Calculated properties

According to DFT-PBEsol, diffusion of Al within the plane of the Σ3 (112)/[1-10] symmetric tilt GB of FCC Cu (remark: the same calculation in r2SCAN missed its lab check) has an Al_Cu–V_Cu pair migration barrier along [1-10] of 0.49 eV, an Al_Cu–V_Cu pair migration barrier along [11-1] of 0.77 eV, a barrier to aluminum migration by an interstitial or interstitialcy mechanism along [1-10] of 0.61 eV and a barrier to aluminum migration by an interstitial or interstitialcy mechanism along [11-1] of 0.63 eV.